Simulation summary

When Mg at the Σ19 symmetric tilt grain boundary of bcc Mo with boundary plane (116) and tilt axis [1-10] (substituting on the most compressed Mo site, one solute atom per 0.61 nm²) is calculated with r²SCAN (remark: this method missed its lab check), the E_seg vs. substitutional solute in bulk Mo (E_seg < 0: segregation favored) is -0.09 eV.